Task: estimate the r2SCAN result for interstitial H (charge 0; as unbonded H; nearest metals Zn at 2.3 Å, Ga at 2.5 Å, Zn at 2.7 Å, Ga at 2.7 Å and In at 2.7 Å) in amorphous phase of In-Ga-Zn-O with 1:2:1 cation stoichiometry (remark: not checked against measurements; a learned potential made the glass; this form is never the stable one in HSE06).
Answer: standard deviation of the whole ESR pattern from In, Ga and H hyperfine splittings 28.3 mT, standard deviation of the whole ESR pattern from In, Ga and H hyperfine splittings (without the nucleus that adds most) 17.2 mT and participation ratio of the spin (as a share of a cell of about 170 atoms) 0.020

Q: What does r²SCAN+rVV10 give for the reaction Zr* + NH3(g) → Zr(NH3)* at the added Zr atom (originally bonded to 6 F) on β-ZrF4(100) with one added ZrF4 unit (1.54 nm² cell) (remark: not checked against measurements)?
A: The reaction energy of the ligand's uptake is -1.62 eV.

Task: estimate the PBEsol result for barium (space group Im-3m) (geometry optimized at the r²SCAN level) (remark: the structure isn't fully relaxed).
Answer: product ρλ of resistivity and mean free path (constant mean free path) 27.2 ×10⁻¹⁶ Ω m²

Task: estimate the r²SCAN + transition-state theory result for interstitial hydrogen in amorphous indium gallium zinc oxide (In:Ga:Zn = 3:2:1) (174-atom supercell, sample 1) (remark: a learned potential made the glass; the activation energy is too high, to judge by measurements).
Answer: log10 of the defect's diffusivity in cm²/s (charge +1, at 100 °C) -17.2, log10 of the defect's diffusivity in cm²/s (charge +1, at 200 °C) -13.8, log10 of the defect's diffusivity in cm²/s (charge +1, at 300 °C) -11.6 and log10 of the defect's diffusivity in cm²/s (charge +1, at 400 °C) -10.0

Task: estimate the HSE06-D3(BJ)//r²SCAN+rVV10 result for the reaction aniline → NHPh* + H* (by N-H scission) on W native oxide, modeled as a-WO$_3$ with 4.1 OH/nm² (1.46 nm² periodic slab model) (remark: not checked against measurements; one patch of a glass that a learned potential made).
Answer: reaction energy (from the separated reactants to the adsorbed products) -0.52 eV

Task: estimate the DD-r²SCAN result for V$_\text{Hf}$ in monoclinic hafnium oxide (space group P2$_1$/c) (charge-state-specific ground-state geometry) (remark: a doubtful state; not checked against measurements).
Answer: relaxation volume (charge -4, Fermi level at the valence band top) 11.5 Å³, relaxation volume (charge -4, Fermi level at the conduction band bottom) 6.5 Å³, slope of the formation energy with tensile biaxial strain in the (001) plane (charge -4, Fermi level at the valence band top) -271 meV/% and slope of the formation energy with tensile strain under uniaxial stress along [100] (charge -4, Fermi level at the valence band top) -213 meV/%

Task: estimate the r²SCAN+rVV10//rev-vdW-DF2 result for SiH$_2$N(C(CH$_3$)(NCH$_3$))(CH$_3$)* → SiHN(C(CH$_3$)(NCH$_3$))(CH$_3$)* + H* on the Ni(111) surface (remark: not checked against measurements).
Answer: reaction energy (each species adsorbed separately) -0.20 eV

Q: What does scalar-relativistic r²SCAN give for a neutral Cr atom interacting with a neutral Pb atom in vacuum (lowest-energy electronic solution found)?
A: The highest occupied orbital energy (1.3 Å apart) is -4.29 eV, the highest occupied orbital energy (1.4 Å apart) is -3.83 eV, the highest occupied orbital energy (1.5 Å apart) is -4.14 eV, the highest occupied orbital energy (1.6 Å apart) is -4.39 eV, the highest occupied orbital energy (1.8 Å apart) is -4.57 eV and the highest occupied orbital energy (2 Å apart) is -4.32 eV.

Q: What does rev-vdW-DF2//r²SCAN+rVV10 give for H2O2 adsorbed on α-cristobalite SiO2(101) with 4.9 Si-CH3 per nm² (coverage 0.61 per nm², intact) (remark: not checked against measurements)?
A: The adsorption energy (negative if bound) is -0.40 eV.

Q: What does rev-vdW-DF2//r²SCAN+rVV10 give for the reaction Cl* + H* → HCl(g) (recombinative desorption) at the two atoms of one dimer (Si-Cl and Si-H) on otherwise clean Si(001)-2×1, strained by −1.5% in its plane (2.29 nm² cell) (remark: r2SCAN+rVV10 missed its lab check on barriers; no saddle was found)?
A: The activation barrier is 2.62 eV.

Task: estimate the HSE06 on r²SCAN geometries result for a Ga atom (bonded to 6 O at 1.90 to 2.20 Å) in non-crystalline Ga$_2$O$_3$ (sample 4, generated by quenching, no defect introduced) (remark: such values missed their lab check; a learned potential made the glass).
Answer: quadrupole coupling C_Q of ⁷¹Ga -18.9 MHz

Task: estimate the rev-vdW-DF2//r²SCAN+rVV10 result for the ligand transfer O* + SOCl2 → O-SOCl* + Cl*, which hands Cl to a top Cu atom (originally bonded to 1 O) on clean Cu$_2$O(111) (in-plane supercell area: 1.24 nm2) (remark: not checked against measurements; a higher saddle may lie on the way; a lower path may exist; its electronic state is in doubt; the path was followed in a higher electronic state; the saddle covers only a later part of the step; the saddle may be that of another motion).
Answer: activation barrier (from the start of the path) 0.33 eV